Crystal, Symmetry, Theory, Result, observed
BeB4 (beryllium boride), I4/m, r2SCAN, density 2.80 g/cm³; energy above competing phases 1202 meV/atom; cohesive energy 4.61 eV/atom; states at Fermi level 0.17 per eV per atom, "BeB4 (tetragonal): density 2.57 g/cm³ (300 K, pycnometric)"
BP, P63/mmc, r2SCAN+rVV10, density 1.97 g/cm³; energy above competing phases 444 meV/atom; cohesive energy 4.97 eV/atom, "BP (F-43m): cohesive energy 984 kJ/mol (heats of formation); BP (cubic, F-43m): density 2.97 g/cm³ (theoretical density)"
BiCuO2 (bismuth copper oxide), P21/m, r2SCAN, density 7.83 g/cm³; cohesive energy 3.93 eV/atom, -
Be3As2, P42/nmc, r2SCAN, density 3.96 g/cm³; energy above competing phases 13 meV/atom; cohesive energy 3.60 eV/atom, -
Be3TeSe2, Cc, r2SCAN+rVV10, density 4.61 g/cm³; energy above competing phases 28 meV/atom; cohesive energy 4.02 eV/atom, -
RbTlIn2Se4, I422, r2SCAN+rVV10, density 6.04 g/cm³; energy above competing phases 3 meV/atom; cohesive energy 3.30 eV/atom, -
SiSe, Cmc21, r2SCAN+D4, density 3.98 g/cm³; energy above competing phases 413 meV/atom, -
Sr3Ca6Sn2GeS12, Pmm2, r2SCAN+rVV10, density 3.44 g/cm³; energy above competing phases 53 meV/atom; cohesive energy 4.73 eV/atom, -
Y5HfN6 (yttrium hafnium nitride), C2/m, r2SCAN, density 6.99 g/cm³; energy above competing phases -14 meV/atom; cohesive energy 6.62 eV/atom; states at Fermi level 0.12 per eV per atom, -
InWO4 (indium tungsten oxide), C2/m, r2SCAN+U, density 8.39 g/cm³; energy above competing phases 60 meV/atom, -
CsNaSn2Sb2 (cesium sodium tin antimonide), R3m, r2SCAN+rVV10, density 4.90 g/cm³; energy above competing phases 9 meV/atom; cohesive energy 2.78 eV/atom, -
HfAl2Ge, I4/mmm, r2SCAN, density 7.50 g/cm³; energy above competing phases 33 meV/atom; cohesive energy 4.74 eV/atom; states at Fermi level 0.36 per eV per atom, -